Calculated properties

formula & symmetry & system & method & remark & result \\
\hline
Hg interstitial in a-Pd78Cu6Si16 & - & largest interstitial voids as initial sites, relaxed, arithmetic mean over sites & r²SCAN & a learned potential made the glass & Bader charge of Hg (at rest) 0.13 e; Bader volume of Hg (at rest) 17.8 Å³; magnetic moment of Hg (at rest) 0.0 μB; distance from Hg to its nearest atom (at rest) 2.66 Å \\
ZnSe & F-43m & Hg on Zn's site at the intrinsic stacking fault on (111), charge 0 & r²SCAN & - & Bader charge of Hg (on the site nearest the fault plane) 0.43 e; distance from Hg to its nearest atom (on the site nearest the fault plane) 2.626 Å; Bader charge of Hg (far from the fault) 0.42 e; distance from Hg to its nearest atom (far from the fault) 2.631 Å; relaxation volume (far from the fault) 11.9 Å³ \\